DFT results

DD-PBE0 on HSE06 geometries run on wurtzite ZnO (space group P63mc, no. 186), Zn monovacancy complexed with a Mg atom occupying a Zn lattice site (VZn–MgZn), charge +1, spin 3/2, about Cs symmetry, nucleus: Zn with 4 O at 1.94 to 2.01 Å, 3.97 Å from the atom with the most spin, mean of 2 alike finished: quadrupole coupling eQVzz/h of ⁶⁷Zn = 17.6 MHz, net spin on the atom (in its Voronoi cell) = 0.006 electrons